* cubic ZrV2O7 [Pa-3], Pt_{Zr} defect, 1 in 4: HSE06 calculated largest gap near E_F 3.252 eV, calculated HOMO-LUMO gap 3.252 eV; vs measured: undoped ZrV2O7 (Pa-3): optical gap 2.05 eV (ceramic, 298 K, UV-vis absorption)
* Ir2Co5 [R-3m], (11-20) surface, 3.9 Å film: r2SCAN total magnetic moment per atom 1.5 μB/atom
* Al1 Si1 Ta4 [I422], (100) surface plane, 9.3 Å film: HSE06 calculated band gap E_g 0.0 eV
* Ag1 Ge1 S2 Se1 [C2/m], nanosheet, 1 layer: LDA formation energy -0.2 eV/atom
* Br1 Cs1 Hg1 I2 [P21/m], (010) surface plane, 6.7 Å film: HSE06 surface formation energy 0.0 J/m^2
* Pb5S2Se3 [Immm], (010) surface, 12.1 Å film: PBEsol electron affinity 3.5 eV
* Ag1 Ba1 I3 [C2/m], Vac_{I}× defect (next to 2 Ag), 30-atom cell, from the pure elements: WC (remark: doubtful: it includes the strain energy of another functional's geometry) E_f 3.8 eV
* CaZnAsH [R-3m], (11-20) surface, 6.1 Å film: HSE06 E_vac − E_VBM 4.6 eV